Simulation summary

Within r2SCAN+rVV10, a surface Hf atom (bonded to 6 O, and to I of the adsorbate; 1.3 Å below the adsorbate-free surface's top heavy atom; one of 4 alike) beside reacted SiI4 (split into I3Si (on Hf and O) and I (on Hf)) on clean monoclinic HfO2(-111) surface (surface coverage 0.76 nm⁻²) (remark: other products may be lower) is found to have a shortest bond length Hf-O of 2.07 Å, a longest bond length Hf-O of 2.21 Å and a bond length Hf-I (to the adsorbate) of 2.94 Å.